With GGA-PBEsol, we obtain for the WRu2Al(110) surface in #123 (slab thickness = 8.4 Å) a density of states within about 0.2 eV of the Fermi level of 0.790 states/eV per atom.
With GGA-PBEsol, we obtain for the Zr2InN(001) surface in #63 (slab thickness = 6.9 Å) a density of states within about 0.2 eV of the Fermi level of 0.714 states/eV per atom.
With HSE06 hybrid DFT, we obtain for a (100) thin film of CaMg2Cu4 (about 13 Å thick, orientation given in the ordered crystal's axes, with silver in place of the outermost copper) a density of states within about 0.2 eV of the Fermi level of 0.344 states/eV per atom.
With HSEsol, we obtain for the Mn2Fe3Pt2Ni3(110) surface in #99 (slab thickness = 7.3 Å) (remark: not the ground state) a density of states within about 0.2 eV of the Fermi level of 0.240 states/eV per atom, a spin polarisation near the Fermi level of 1.65 % and a largest spin moment on one atom of 4.583 μB.
With HSE06 hybrid DFT, we obtain for a (010) film of Ni5Si (about 11 Å thick) a density of states within about 0.2 eV of the Fermi level of 0.238 states/eV per atom, a spin polarisation near the Fermi level of -1.68 % and a largest spin moment on one atom of 0.819 μB.
With GGA-PBEsol, we obtain for ZrTa2N in P4/nmm a density of states within about 0.2 eV of the Fermi level of 0.638 states/eV per atom.
With r²SCAN+SOC, we obtain for Ta3V2C5 in C2/m a density of states within about 0.2 eV of the Fermi level of 0.319 states/eV per atom.
With HSE06 hybrid DFT, we obtain for delta-Al3Ni2 in #164 a density of states within about 0.2 eV of the Fermi level of 0.202 states/eV per atom.
Calculations on the Sc5Co(100) surface in #12 (slab thickness = 20.3 Å) with HSE06 hybrid DFT yield a density of states within about 0.2 eV of the Fermi level of 0.870 states/eV per atom.
Calculations on the (110) surface of Sc5Au4In in P4/mmm (9.5 Å film) with HSE06 hybrid DFT yield a density of states within about 0.2 eV of the Fermi level of 0.603 states/eV per atom.
Calculations on a (110) thin film of Hf2ZnIn (approx. thickness 8 Å, Mg instead of the outermost In) with DFT-LDA yield a density of states within about 0.2 eV of the Fermi level of 0.993 states/eV per atom.
With DFT-LDA, we obtain for the Sc5GeTe4(100) surface in #87 (slab thickness = 4.6 Å) a density of states within about 0.2 eV of the Fermi level of 0.892 states/eV per atom.
Calculations on the Sr2Pd3(110) surface in #64 (slab thickness = 7.2 Å) with r²SCAN+D3(BJ)-ATM yield a density of states within about 0.2 eV of the Fermi level of 0.397 states/eV per atom.
With BLYP, we obtain for the η-AuSn4(010) surface in #68 (slab thickness = 17.6 Å) (remark: doubtful) a density of states within about 0.2 eV of the Fermi level of 0.530 states/eV per atom.
Calculations on the V3Mo3Si2(10-10) surface in #155 (slab thickness = 3.9 Å) with r²SCAN+D3(BJ) yield a density of states within about 0.2 eV of the Fermi level of 0.963 states/eV per atom.
With HSE06 hybrid DFT, we obtain for TaIr2Ga in #139 a density of states within about 0.2 eV of the Fermi level of 0.085 states/eV per atom.